Calculated properties

r2SCAN predicts that Cu2In intermetallic [Pnma] has an energy of formation of 0.0 eV/atom. In the lab, Cu2In (η, P63/mmc) shows a formation enthalpy of -24 kJ/mol.
r2SCAN predicts that ZrTi2S [Cmcm] has an elastic Debye temperature of 511.7 K.
PBEsol gives FeZn6Ga6 [C2/m] a net moment of 0.1 μB/atom.
HSE06 gives HgAg2GeSe2Te2 [P1] (remark: doubtful) a theoretical band gap of 0.7 eV.
PET-OMat-S (machine-learned potential) predicts that scandium yttrium nitride (Sc3YN2) [P63/mmc] (P = 4 GPa) has a volume of 16 Å³/atom.
PBEsol predicts that Nb5Ru intermetallic [P4/mmm] has a density of states within about 0.2 eV of the Fermi level of 0.728 states/eV per atom.
PBEsol predicts that calcium iron lead oxide (Ca2FePbO6) [I4/m] (remark: not the ground state) has a net moment of 0.3 μB/atom.
r2SCAN gives LaMoAl4 intermetallic [Pmma] (keeping the LaFeAl4 lattice) a net moment of 0.2 μB/atom.